{"compound": "fcc Pt", "experiment": "C44 76.5 GPa (fcc)", "method": "r²SCAN", "C44 [GPa]": 71.25}